First-principles data

Al$_{2}$GaN$_{4}$Sc (Cm, no. 8)
functional: DFT-LDA
calculated minimum direct energy gap: 3.524 eV

Ba$_{2}$O$_{6}$PbSn (Fm-3m, no. 225)
functional: DFT (PBE)
remark: without LO-TO splitting
ω$_{max}$(Γ): 659 1/cm

Cs$_{2}$NbS$_{6}$Ta (Fm-3m, no. 225)
functional: DFT (PBE)
remark: without LO-TO splitting
ω$_{max}$(Γ): 431 1/cm

ordered Ge$_{0.25}$Si$_{0.75}$O$_{2}$ (P3, no. 143), uniaxial strain ε = +0.8% along [0001]
functional: DFT (PBEsol)
average electron effective mass: 0.63 m_e

ordered Ge$_{1.5}$Si$_{1.5}$N$_{4}$ (R3, no. 146)
functional: GLLB-SC
average electron effective mass: 0.34 m_e

GeO$_{8}$Si$_{2}$Sn (P2/m, no. 10), +2.4% isotropic strain within the (001) plane
functional: r2SCAN meta-GGA
calculated band gap E$_{g}$: 2.5 eV

CsNbO$_{6}$W (Imma, no. 74), +4.5% isotropic strain within the (100) plane
functional: DFT (PBEsol)
maximum first-shell Cs–neighbour separation r$_{max}$: 3.916 Å
out-of-plane strain normal to (100): -1.761 %

α-calcium fluoride
functional: DFT (PBEsol)
minimum optical phonon frequency ω$_{min}$ at the Γ point (imaginary modes negative): 253.9 1/cm
mean high-frequency relative permittivity: 2.313
lab value: electronic permittivity = 2.04

ordered HgS$_{0.8}$Te$_{0.2}$ (I-4m2, no. 119)
functional: Stillinger-Weber (force field)
minimum optical phonon frequency ω$_{min}$ at the Γ point (imaginary modes negative): 36.96 1/cm

CdPbSb2 (P-4m2), at 2 GPa
functional: DFT (PBE)
calculated band gap E$_{g}$: 0.0 eV

KLiNbO$_{6}$Ta (R3, no. 146)
functional: DFT (PBE)
remark: doubtful
hole effective mass (harmonic mean over directions): 3.998 m_e

ordered Mg$_{0.5}$Zn$_{0.5}$O (P3m1, no. 156), +3.6% isotropic strain within the (0001) plane
functional: DFT (PBE)
calculated band gap E$_{g}$: 1.7 eV
lab value: Mg0.5Zn0.5O (alloy): band gap = 4.5 eV (film, metastable solid solution)